With r²SCAN+rVV10, we obtain for Cd(0001) in contact with C-ended ζ-Fe2N-structured W2C(110) a work of separation W_sep of 1.65 J m-2, an interfacial work of adhesion (bounded above by 2γ of the metal) of 0.919 J m-2, a Young contact angle θY of 0 degrees and an interfacial distance of 2.22 angstrom.
With r²SCAN+rVV10, we obtain for Cu2ZnSiTe4(001) on top of cubic PbTiO3(100) a work of separation W_sep of 0.590 J m-2, a shortest interatomic distance across the interface of 1.95 angstrom and an interface dipole of 0.520 eV.